First-principles data

V7CaO12 (Im-3) | PBEsol+SOC | calculated E_gap 0.00 eV
Ga5Al3Se7S (P3m1), at 1 GPa | HSE06+D3 | calculated E_gap 1.70 eV
HfSiGe2O8 (P-1), P-1 order with 50% unlike pairs | mBEEF | calculated E_gap 3.05 eV
NiPdMn4 (Amm2) | DFT-r2SCAN | calculated E_gap 0.00 eV
Pb5S4Se (I4/m) | DFT-HSE06 | calculated E_gap 0.71 eV
Al2CdGeO6 (P-3m1) | rev-vdW-DF2 | calculated E_gap 0.00 eV
Al5N3PAs (Imm2) | MVS | calculated E_gap 0.43 eV
PbMgSSe (R3m), at 2 GPa | DFT-r2SCAN | calculated E_gap 0.33 eV